Calculated properties

Zr2Fe3Co (space group No. 166) | r2SCAN | shear modulus μ 74 GPa | Young's modulus (Y) 189 GPa
KNaLi2Ge12P12 (space group No. 6) | r²SCAN+rVV10 | total magnetic moment per atom 0.0 Bohr magnetons per atom
Ge10Se17F6 (space group No. 5), (001)-oriented surface | r²SCAN+rVV10 | ionisation potential from a semi-local functional 7.40 eV | semilocal electron affinity χ = E_vac − EC 5.89 eV
PbPa2O6 (space group No. 162), (0001)-oriented surface | r2SCAN (remark: may be polar) | specific surface energy 1.0 J/m²